Computed values

cubic Ru16AlSi15 (space group Fm-3m)
functional: r²SCAN
bulk modulus: 277 GPa

orthorhombic Cs2SnO3 (space group Cmcm)
functional: r²SCAN
bulk modulus: 47 GPa

tetragonal ordered MgSe0.5S0.5 (space group P-4m2)
functional: r²SCAN
bulk modulus: 54 GPa

orthorhombic CsAuTe (space group Pmma)
functional: r2SCAN+rVV10
bulk modulus: 17 GPa

Ba2VS4 (space group P21/m)
functional: r²SCAN
bulk modulus: 30 GPa

Li2CaHfF8 (space group I-4)
functional: r²SCAN
bulk modulus: 83 GPa

tetragonal Rh3Ge (space group I4/mcm)
functional: r²SCAN
bulk modulus: 239 GPa

beta-BaZn2As2 (space group I4/mmm)
functional: r²SCAN
bulk modulus: 55 GPa

CuB11S12O54 (space group P1)
functional: r2SCAN+rVV10
bulk modulus: 38 GPa

orthorhombic Tc3FeAl4 (space group Pmma)
functional: r²SCAN
bulk modulus: 169 GPa

tetragonal PmNiSi3 (space group I4mm)
functional: r²SCAN
bulk modulus: 121 GPa

Ca3Cu2O5 (space group Immm)
functional: r2SCAN+rVV10
bulk modulus: 133 GPa